Computed values

dissociation of adsorbed CHOH into adsorbed CH and OH on the Si-terminated Mo$_{3}$Si(110) surface
functional: rev-vdW-DF2
remark: not checked against measurements
reaction energy for separately adsorbed reactants and products: -0.97 eV

a-Al$_{2}$O$_{3}$ with a surface OH coverage of 7.2 per nm², reaction O-H* + PH2(tBu) → O-PH2* + isobutane (PH2(tBu) = (tert-butyl)phosphine), surface cell area 1.11 nm²
functional: ωB97M-V//r2SCAN+rVV10
remark: not checked against measurements; one patch of a glass that a learned potential made; other bonds change too; the slab has a lower form
reaction energy to the adsorbed products, relative to the separated reactants: -1.11 eV
overall energy change of reaction from isolated reactants to isolated products: -0.65 eV
product desorption energy: 0.46 eV

bare W(110), reaction Hf(NMe2)4 → C8H23HfN4* + H* (by C-H scission; Hf(NMe2)4 = tetrakis(dimethylamido)hafnium) at a full inhibitor layer of chlorotrimethylsilane (bound by SiMe3Cl → SiC3H9* + Cl*; 2.0 per nm²), 1.48 nm² cell
functional: optB88-vdW//r2SCAN+rVV10
remark: not checked against measurements; a product has no bond to the surface, and might desorb; the inhibitors move aside, over an unknown barrier
reaction energy to the adsorbed products, relative to the separated reactants: -0.43 eV

CH$_{3}$CHCH(ads) → CH$_{2}$CHCH(ads) + H(ads) on Si-terminated TaSi$_{2}$(10$\bar{1}$2)
functional: rev-vdW-DF2
remark: not checked against measurements
reaction energy for separately adsorbed reactants and products: 0.00 eV